DFT results

| Compound | Symmetry | Case | Method | Remark | Result |
|---|---|---|---|---|---|
| Al2InP3 | No. 156 | - | DFT (PBEsol) | - | calculated width of the largest electronic gap close to E_F 1.142 eV; calculated energy of the lowest unoccupied state relative to the highest occupied state 1.142 eV |
| Al3As2In2P3 | No. 8 | Sn-on-P substitution (Sn_P) (next to 4 Al), doped with 6.67% tin | r2SCAN meta-GGA | - | calculated width of the largest electronic gap close to E_F 1.272 eV; calculated energy of the lowest unoccupied state relative to the highest occupied state 0.000 eV |
| InGa7Se4S4 | Pm | - | HSE06+D3(BJ) | - | calculated width of the largest electronic gap close to E_F 1.839 eV; calculated energy of the lowest unoccupied state relative to the highest occupied state 1.839 eV |
| KSb2Se4 | No. 2 | neutral Se-on-Sb antisite (Se_Sb) (5-fold site), periodic cell with 28 atoms | r2SCANh | doubtful | calculated width of the largest electronic gap close to E_F 0.829 eV |
| Al3AsP2 | No. 156 | neutral As vacancy defect (v_As), periodic cell with 24 atoms | HSE06 hybrid DFT | doubtful | calculated width of the largest electronic gap close to E_F 0.865 eV; net spin magnetization integrated over the cell 0.500 μB; largest atomic spin magnetic moment 0.040 μB |
| Se2Te3Zn5 | No. 44 | neutral interstitial Li atom (Li_i), periodic cell with 30 atoms | HSE06 hybrid DFT | - | calculated width of the largest electronic gap close to E_F 1.847 eV; calculated energy of the lowest unoccupied state relative to the highest occupied state 0.000 eV |
| calcium metavanadate | No. 12 | Ge-on-O substitution (Ge_O) (site 3 of 3), sublattice concentration 1/18 | r2SCAN meta-GGA | - | calculated width of the largest electronic gap close to E_F 1.177 eV; calculated energy of the lowest unoccupied state relative to the highest occupied state 0.567 eV |
| KYTe2 | R-3m | - | TASK | - | calculated width of the largest electronic gap close to E_F 2.498 eV; calculated energy of the lowest unoccupied state relative to the highest occupied state 2.498 eV |
| N7Nb2Ta3V2 | No. 156 | - | LC-ωPBE | doubtful | calculated width of the largest electronic gap close to E_F 1.176 eV; calculated energy of the lowest unoccupied state relative to the highest occupied state 1.176 eV |
| Bi2F12Mg | No. 2 | - | GW (G0W0@r2SCAN) | doubtful | calculated width of the largest electronic gap close to E_F 6.139 eV |
| Pb8S5Se5Sn2 | No. 2 | neutral S-on-Se antisite (S_Se) (site 1 of 3), periodic cell with 40 atoms | B3LYP | - | calculated width of the largest electronic gap close to E_F 0.816 eV; calculated energy of the lowest unoccupied state relative to the highest occupied state 0.816 eV |
| As6GaIn6P | No. 44 | Mg-on-In substitution (Mg_In) (site 4 of 6), sublattice concentration 1/12 | r2SCAN50 | - | calculated width of the largest electronic gap close to E_F 1.377 eV; calculated energy of the lowest unoccupied state relative to the highest occupied state 0.000 eV |